First-principles data

When the reaction of H₂O₂ with Hf(OH)₂F–OHf(OH)₃ (model compound for HfO₂) in water that cleaves the Hf–O linkage but not the reagent's O–O bond (pathway with the entering group first bound to the metal, at 1 M etchant with 3 more explicit waters) is calculated with ωB97M-V/SMD//B3LYP-D4 (remark: this method missed its lab check; includes the metal's uptake of water; the metal may hold too few waters; forms with a further bridge, which can be much lower, were left out), the electronic energy of INT3 with respect to the isolated reactants, target bond still intact and a new group other than water coordinated to the metal is -202.3 kJ/mol, the electronic energy change from the isolated reactants to the fourth TS (cleavage of the hafnium–oxygen bond) is -134.4 kJ/mol and the relative electronic energy of the product complex (separated reactants set to zero) is -151.1 kJ/mol.

When the wet-etch step in which aqueous OH⁻ breaks the Si-N bond of the SiCN cluster model SiF₃-NHSi(CH₃)₃ (associative pathway, 3 additional explicit waters, etchant concentration 1 mol/L) is calculated with ωB97M-V/SMD//B3LYP-D4 (remark: this method missed its lab check), the electronic energy of the third intermediate (an adduct) with respect to the isolated reactants is -113.1 kJ/mol, the electronic energy change from the isolated reactants to the fourth TS (cleavage of the silicon–nitrogen bond) is -103.4 kJ/mol and the relative electronic energy of the product complex (separated reactants set to zero) is -171.2 kJ/mol.

We ran ωB97M-V/SMD//B3LYP-D4 on the aqueous cleavage of the Zn-O bond of Zn(OH)(H2O)2-OZn(OH)(H2O)2 (a cluster model of an oxide of In, Ga, Zn or Sn, such as IGZO or ITO) by two HF (pathway with the new ligand coordinating to the metal first, 3 additional explicit waters, preformed etchant complex at 1 mol/L) (remark: this method missed its lab check; includes the metal's uptake of water; the metal may hold too few waters; forms with a further bridge, which can be much lower, were left out) and found that its electronic energy of INT3 with respect to the isolated reactants, target bond still intact and a new group other than water coordinated to the metal is -118.7 kJ/mol and its electronic energy change from the isolated reactants to the fourth TS (cleavage of the zinc–oxygen bond) is -124.3 kJ/mol.

When the B-O bond-breaking reaction of water with the borosilicate glass model B(OH)₂-OSi(OH)₃ in aqueous solution (6 additional explicit water molecules, pure water, associative mechanism) is calculated with ωB97M-V/SMD//B3LYP-D4 (remark: this method missed its lab check), the electronic energy of the third intermediate (an adduct) with respect to the isolated reactants is -26.3 kJ/mol, the electronic energy change from the isolated reactants to the fourth TS (cleavage of the boron–oxygen bond) is -26.0 kJ/mol and the relative electronic energy of the product complex (separated reactants set to zero) is -60.6 kJ/mol.